Calculated properties

formula & symmetry & system & functional & substitution energy [eV] \\
\hline
AuCu$_{5}$Sn$_{4}$Bi$_{2}$ & #156 & Ag at the Bi position (next to 6 Cu), 1 in every 6 substituted & GGA-PBEsol & 0.40 \\
BaAgAuS$_{2}$ & #12 & Cu at the Au position, 1 in every 6 substituted & r²SCAN & -0.13 \\
chalcopyrite ZnSiAs2 & I-42d & Au substituting for Zn, 1 in 16 & HSE & 1.68 \\
CaTi$_{2}$O$_{4}$ & #63 & Lu at the Ca position, 1 in every 6 substituted & HSE & 0.04 \\